Crystal, System, Method, Remark, Result
amorphous In-Ga-O with In:Ga = 1:1, "Ga atom (neighbours O at 1.85, 1.86 and 1.86 Å; nearest metal Ga at 3.05 Å; 1.95 Å from the defect) with the most spin in its sphere at an O vacancy holding one H (charge 0; as H on metal; the missing O was bonded to 2 In and 1 Ga; nearest metals Ga at 2.0 Å, In at 2.0 Å, In at 2.1 Å, In at 3.7 Å and Ga at 3.7 Å)", r2SCAN, not checked against measurements; a learned potential made the glass; it may ionize in a larger cell; this method's Ga and In couplings were 30 to 70% too small in two measured radicals; the isotropic part lacks core polarization; this form is never the stable one in HSE06, Fermi contact term of the ⁶⁹Ga nucleus 2761 MHz; principal ⁶⁹Ga hyperfine coupling constant of smallest magnitude 2698 MHz; gallium-69 principal hyperfine parameter A of intermediate magnitude 2700 MHz; largest-magnitude principal value of the ⁶⁹Ga hyperfine tensor 2886 MHz
amorphous Ga2O3, "Ga atom (neighbours O at 1.80, 1.82, 1.85 and 1.92 Å; nearest metal Ga at 2.93 Å; 2.25 Å from the defect) at an O vacancy with one H 2.1 Å away (charge 0; as H on metal; the missing O was bonded to 3 Ga; the metals nearest to the vacant site are Ga at 1.1 Å, Ga at 1.8 Å, Ga at 3.0 Å, Ga at 3.5 Å and Ga at 3.7 Å)", LAK on r2SCAN geometries, not checked against measurements; a learned potential made the glass; the isotropic part lacks core polarization; this form is never the stable one in HSE06, Fermi contact term of the ⁶⁹Ga nucleus -26.2 MHz; principal ⁶⁹Ga hyperfine coupling constant of smallest magnitude -23.1 MHz; gallium-69 principal hyperfine parameter A of intermediate magnitude -27.5 MHz; largest-magnitude principal value of the ⁶⁹Ga hyperfine tensor -27.9 MHz
amorphous Ga-Zn oxide (Ga:Zn = 2:1), metal with the most spin at an O vacancy (charge +1), LAK on r2SCAN geometries, not checked against measurements; a learned potential made the glass; the isotropic part lacks core polarization; such forms are almost never the stable ones; some sites may ionize in a larger cell, average Fermi contact coupling A_iso of ⁶⁹Ga over the 31 sites where that is Ga 2093 MHz; minimum ⁶⁹Ga A_iso over 31 sites where that is Ga 959 MHz; highest isotropic ⁶⁹Ga hyperfine coupling constant among 31 sites where that is Ga 3433 MHz; 1σ of the ⁶⁹Ga Fermi-contact hyperfine coupling across 31 sites where that is Ga 765 MHz; isotropic ⁶⁹Ga hyperfine coupling (mean over the 26 sites where it's bonded to 3 O) 2141 MHz; isotropic ⁶⁹Ga hyperfine coupling (mean over the 5 sites where it's bonded to 4 O) 1844 MHz
"amorphous mixed oxide of indium, gallium and zinc in the atomic proportions 1:4:1", "Ga atom (neighbours O at 1.86, 1.88, 1.90, 2.05 and 2.10 Å; nearest metal Zn at 3.08 Å; 4.56 Å from the defect) at an O vacancy with one H 3.7 Å away (charge 0; as H on metal; the missing O was bonded to 3 Ga; the metals nearest to the vacant site are Ga at 1.5 Å, Zn at 2.1 Å, Ga at 2.6 Å, Ga at 3.1 Å and In at 4.0 Å)", HSE06 on r2SCAN geometries, not checked against measurements; a learned potential made the glass; this method's Ga and In couplings were 30 to 70% too small in two measured radicals; the isotropic part lacks core polarization; this form is never the stable one in HSE06, Fermi contact term of the ⁶⁹Ga nucleus 19.3 MHz; principal ⁶⁹Ga hyperfine coupling constant of smallest magnitude 18.4 MHz; gallium-69 principal hyperfine parameter A of intermediate magnitude 18.9 MHz; largest-magnitude principal value of the ⁶⁹Ga hyperfine tensor 20.6 MHz
reduced-density amorphous InGaZnO4 (ρ = 4.75 g cm⁻³), "Ga atom (neighbours O at 1.85, 1.88, 1.90 and 1.92 Å; H at 1.91 Å; nearest metal Ga at 3.02 Å; 1.91 Å from the defect) at an O vacancy with one H 4.1 Å away (charge 0; as H on metal; the missing O was bonded to 1 In and 2 Ga; the metals nearest to the vacant site are In at 1.7 Å, Ga at 2.3 Å, Zn at 2.3 Å, Zn at 3.8 Å and Ga at 3.8 Å)", HSE06 on r2SCAN geometries, not checked against measurements; a learned potential made the glass; this method's Ga and In couplings were 30 to 70% too small in two measured radicals; the isotropic part lacks core polarization; this form is never the stable one in HSE06, Fermi contact term of the ⁶⁹Ga nucleus 57.0 MHz; principal ⁶⁹Ga hyperfine coupling constant of smallest magnitude 53.5 MHz; gallium-69 principal hyperfine parameter A of intermediate magnitude 53.7 MHz; largest-magnitude principal value of the ⁶⁹Ga hyperfine tensor 63.8 MHz
"amorphous mixed oxide of indium, gallium and zinc in the atomic proportions 2:1:1", metal with the most spin at an O vacancy holding one H (charge 0; with one electron trapped on metals), HSE06 on r2SCAN geometries, not checked against measurements; a learned potential made the glass; this method's Ga and In couplings were 30 to 70% too small in two measured radicals; the isotropic part lacks core polarization; such forms are almost never the stable ones; some sites may ionize in a larger cell; some sites ionize in HSE06; some sites have a separate and much higher structure than the next lower charge's, average Fermi contact coupling A_iso of ⁶⁹Ga over the 5 sites where that is Ga 2113 MHz; minimum ⁶⁹Ga A_iso over 5 sites where that is Ga 1058 MHz; highest isotropic ⁶⁹Ga hyperfine coupling constant among 5 sites where that is Ga 2880 MHz; 1σ of the ⁶⁹Ga Fermi-contact hyperfine coupling across 5 sites where that is Ga 743 MHz
"amorphous mixed oxide of indium, gallium and zinc in the atomic proportions 1:2:1", "Ga atom (neighbours O at 1.94, 1.94, 2.00 and 2.09 Å; nearest metal Zn at 2.90 Å; 1.97 Å from the defect) with the most spin in its sphere at an O vacancy with two H 2.4 and 2.7 Å away (charge +1; as H2; the missing O was bonded to 1 In, 1 Ga and 1 Zn; the metals nearest to the vacant site are Ga at 2.0 Å, Zn at 2.0 Å, In at 2.9 Å, Ga at 3.1 Å and Ga at 3.2 Å)", r2SCAN, not checked against measurements; a learned potential made the glass; this method's Ga and In couplings were 30 to 70% too small in two measured radicals; the isotropic part lacks core polarization; this form is never the stable one in HSE06, Fermi contact term of the ⁶⁹Ga nucleus 2036 MHz; principal ⁶⁹Ga hyperfine coupling constant of smallest magnitude 1967 MHz; gallium-69 principal hyperfine parameter A of intermediate magnitude 1968 MHz; largest-magnitude principal value of the ⁶⁹Ga hyperfine tensor 2175 MHz
amorphous In-Ga-Zn oxide (In:Ga:Zn = 3:2:1), "Ga atom (neighbours O at 1.81, 1.82 and 1.85 Å; nearest metal Zn at 2.99 Å; 1.72 Å from the defect) at an O vacancy with one H 3.3 Å away (charge 0; as H on metal; the missing O was bonded to 1 Ga and 3 Zn; the metals nearest to the vacant site are Ga at 1.7 Å, In at 1.9 Å, Zn at 2.2 Å, Ga at 3.3 Å and In at 3.8 Å)", r2SCAN, not checked against measurements; a learned potential made the glass; this method's Ga and In couplings were 30 to 70% too small in two measured radicals; the isotropic part lacks core polarization; this form is never the stable one in HSE06, Fermi contact term of the ⁶⁹Ga nucleus 804 MHz; principal ⁶⁹Ga hyperfine coupling constant of smallest magnitude 756 MHz; gallium-69 principal hyperfine parameter A of intermediate magnitude 758 MHz; largest-magnitude principal value of the ⁶⁹Ga hyperfine tensor 898 MHz
"amorphous mixed oxide of indium, gallium and zinc in the atomic proportions 1:1:2", "Ga atom (neighbours O at 1.83, 1.85, 1.88 and 1.91 Å; nearest metal Zn at 3.17 Å; 4.55 Å from the defect) at an O vacancy holding one H (charge 0; as H on metal; the missing O was bonded to 2 Ga and 1 Zn; nearest metals Ga at 1.5 Å, Zn at 2.0 Å, In at 3.0 Å, Zn at 3.2 Å and Zn at 3.3 Å)", r2SCAN, not checked against measurements; a learned potential made the glass; this method's Ga and In couplings were 30 to 70% too small in two measured radicals; the isotropic part lacks core polarization; this form is never the stable one in HSE06, Fermi contact term of the ⁶⁹Ga nucleus 128 MHz; principal ⁶⁹Ga hyperfine coupling constant of smallest magnitude 124 MHz; gallium-69 principal hyperfine parameter A of intermediate magnitude 124 MHz; largest-magnitude principal value of the ⁶⁹Ga hyperfine tensor 136 MHz
amorphous In-Ga-O with In:Ga = 1:2, "Ga atom (neighbours O at 1.87, 1.88 and 1.95 Å; H at 2.19 Å; nearest metal Ga at 2.72 Å; 1.77 Å from the defect) with the most spin in its sphere at an O vacancy holding one H (charge 0; as H on metal; the missing O was bonded to 2 In and 2 Ga; nearest metals Ga at 1.8 Å, In at 2.0 Å, In at 2.3 Å, Ga at 2.5 Å and Ga at 3.7 Å)", r2SCAN, not checked against measurements; a learned potential made the glass; it may ionize in a larger cell; this method's Ga and In couplings were 30 to 70% too small in two measured radicals; the isotropic part lacks core polarization; this form is never the stable one in HSE06, Fermi contact term of the ⁶⁹Ga nucleus 3750 MHz; principal ⁶⁹Ga hyperfine coupling constant of smallest magnitude 3677 MHz; gallium-69 principal hyperfine parameter A of intermediate magnitude 3678 MHz; largest-magnitude principal value of the ⁶⁹Ga hyperfine tensor 3894 MHz
amorphous Ga-Zn-O with Ga:Zn = 1:1, "Ga atom (neighbours O at 1.81, 1.88, 1.89, 2.04 and 2.08 Å; nearest metal Ga at 2.87 Å; 4.92 Å from the defect) at an O vacancy holding one H (charge 0; as H on metal; the missing O was bonded to 2 Ga and 1 Zn; nearest metals Ga at 1.7 Å, Ga at 1.9 Å, Zn at 2.3 Å, Zn at 3.0 Å and Zn at 3.3 Å)", LAK on r2SCAN geometries, not checked against measurements; a learned potential made the glass; it may ionize in a larger cell; the isotropic part lacks core polarization; this form is never the stable one in HSE06, Fermi contact term of the ⁶⁹Ga nucleus 156 MHz; principal ⁶⁹Ga hyperfine coupling constant of smallest magnitude 152 MHz; gallium-69 principal hyperfine parameter A of intermediate magnitude 152 MHz; largest-magnitude principal value of the ⁶⁹Ga hyperfine tensor 165 MHz
amorphous In-Ga oxide (In:Ga = 1:5), "Ga atom (neighbours O at 1.78, 1.79 and 1.87 Å; nearest metal Ga at 2.73 Å; 1.78 Å from the defect) at an O vacancy with one H 3.9 Å away (charge 0; as H on metal; the missing O was bonded to 1 In and 2 Ga; the metals nearest to the vacant site are Ga at 1.8 Å, In at 1.8 Å, Ga at 2.3 Å, In at 3.3 Å and Ga at 3.5 Å)", LAK on r2SCAN geometries, not checked against measurements; a learned potential made the glass; the isotropic part lacks core polarization; this form is never the stable one in HSE06, Fermi contact term of the ⁶⁹Ga nucleus 421 MHz; principal ⁶⁹Ga hyperfine coupling constant of smallest magnitude 376 MHz; gallium-69 principal hyperfine parameter A of intermediate magnitude 383 MHz; largest-magnitude principal value of the ⁶⁹Ga hyperfine tensor 504 MHz